With HSE06 (partly with r²SCAN force constants) + T-matrix and Boltzmann transport, we obtain for a Mgᵢ center in diamond (carbon) (defect charge -2, carrier-phonon scattering not included) (remark: the same calculation in r2SCAN missed its lab check on dopants that give free carriers; from a small supercell, whose images affect the defect strongly) a defect concentration at which κ_latt(300 K) is 10% below its defect-free value of 8.7e+17 cm^-3 and a defect concentration at which κ_latt(300 K) is 50% below its defect-free value of 1.1e+19 cm^-3.

With HSE06 (partly with r²SCAN force constants) + T-matrix and Boltzmann transport, we obtain for a Na_C center in 3C-carborundum (#216) (+2 charge state, 1 unpaired spin, Na displaced from the lattice site on relaxation, without phonon-carrier scattering) (remark: the same calculation in r2SCAN missed its lab check on dopants that give free carriers; the defect's scattering is probably a little low; leaves out scattering by the defect's spin or reorientation; from a small supercell, whose images affect the defect strongly; rough, as an atom is too loosely held to be harmonic) a defect concentration at which κ_latt(300 K) is 10% below its defect-free value of 2.6e+18 cm^-3 and a defect concentration at which κ_latt(300 K) is 50% below its defect-free value of 4e+19 cm^-3.